Computed values

compound; space group; method; result
tetragonal Nb3Si; -; DFT (r2SCAN); "mean phonon frequency (Nb) 175 cm-1; mean phonon frequency (Si) 351 cm-1"
Cs6K3AlSb4; P63/mmc; r2SCAN+rVV10; isochoric specific heat at 298 K 0.240 J/(g K)